DFT results

Q: What does DFT-LDA give for the (100) facet of NaAg2AsO4 in I-42m (7.4 Å film)?
A: The ionization energy is 5.99 eV.